First-principles data

DFT (PBEsol) predicts that AlGaCu2O4 in No. 164 has a stiffness matrix element C33 of 538.8 GPa and a stiffness matrix element C44 of 33.49 GPa. rev-vdW-DF2 predicts that PdCd2 in No. 139 has a theoretical density of 9.930 g/cm3, an average nearest-neighbour interatomic distance of 2.812 Å, a unit-cell parameter a of 3.237 Å, a c-axis lattice parameter of 10.57 Å and a ⟨dNN⟩ (Cd site, 4-fold coordination) of 2.812 Å. r2SCAN meta-GGA gives ScMgSe2I in No. 10 (remark: doubtful) a hole effective mass mh* harmonically averaged over directions of 0.630 mₑ. DFT-LDA predicts that TiZr2HfO8 in No. 8 has a calculated Eg (direct) of 3.013 eV. DFT-LDA gives Cu3Pt2Co3 in No. 99 ((001)-plane biaxial strain: -1%) a magnetic moment per atom of 0.7 Bohr magnetons per atom. DFT-LDA gives GeSn5 in I-4m2 (at 1 GPa) a V/N of 30 A^3/atom. PET-OMAD-S (machine-learned potential) predicts that Nb2HfN3 in No. 123 (pressure: 4.5 GPa) has a V/N of 11 A^3/atom. Stillinger-Weber (force field) predicts that a sheet of ordered WSe1.5Te0.5 (uniaxially strained in-plane by -1.5%, normal to a shortest lattice vector) has a strain energy of 2.602 meV atom⁻¹ and a σ2D (uniaxial, tensile positive) of -1.724 N/m. PBE+D3(BJ) gives a sheet of In8Te2Se5S (+1.5% uniaxial strain in its plane, at right angles to a shortest lattice vector) an E_vac − E_VBM of 5.7 eV. DFT (PBEsol) predicts that Mg3CTe in Pm-3m (+0.8% biaxial strain in the (001) plane) (remark: doubtful) has a mean high-frequency relative permittivity of 12.10. PBE+D4 gives AgCd2Sr in No. 123 (in the SrIn2Ag lattice) a ⟨vF⟩ of 5.675 10⁵ m/s. DFT (PBEsol) gives a sheet of Sn3S2Se4 (-0.8% equibiaxial in-plane strain) (remark: doubtful) an E_vac − E_VBM of 5.9 eV. PBE+D3 gives CuBa2Se3 in No. 174 a D(EF) of 1.488 states/eV per atom. PET-OMAD-S (machine-learned potential) predicts that BiInAuCo in No. 31 (+1.5% shear deformation between [001] and [010]) has a strain energy of 0.401 meV atom⁻¹ and a shear component of the stress tensor of 0.418 GPa. CHGNet 0.3.0 (machine-learned potential) predicts that CuPt-ordered In0.5Ga0.5As in No. 160 has a lowest zone-center optical phonon frequency (negative if imaginary) of 27.51 cm⁻¹. SevenNet-0+D3(BJ) (machine-learned potential) predicts that HgMnSe2 in No. 8 (under uniaxial strain of +2% in the [001] direction) has a strain energy of 0.912 meV atom⁻¹ and a tension-positive uniaxial stress of 0.559 GPa. GLLB-SC gives ordered W0.75Mo0.25Se2 in No. 25 a calculated Eg (direct) of 1.449 eV. DFT-LDA predicts that Cu2RbKO3 in No. 166 (in the KRbSn2O3 lattice) has a density of states within about 0.2 eV of the Fermi energy of 0.507 states/eV per atom. DFT (PBEsol) predicts that PbLiAs in No. 131 (remark: without LO-TO splitting) has a highest phonon wavenumber at q = 0 (without LO–TO splitting) of 531 cm⁻¹. PET-OMat-S (machine-learned potential) predicts that GeSi5C6 in No. 157 ((10-10)-plane biaxial strain: +1%) has a strain energy of 3.466 meV atom⁻¹ and an average in-plane stress (σxx + σyy)/2 (tensile > 0) of 5.033 GPa. HSEsol gives ordered Si0.5Ge0.5 in No. 8 a calculated band gap of 0.4 eV. As measured, Si0.5Ge0.5 (alloy, amorphous) has an optical gap of 1.43 eV (film, hydrogenated a-Si,Ge:H, about 50 at.% Ge, magnetron sputtered, Tauc plot). DFT (PBEsol) gives a sheet of YLaGeI2 a formation energy of -1.4 eV atom⁻¹. PBE0@PBE predicts that SnK4S4 in No. 215 ((001)-plane biaxial strain: -1.5%) has a calculated Eg (direct) of 3.633 eV. DFT-LDA predicts that PbCNi3 in No. 221 has a V/N of 11 A^3/atom.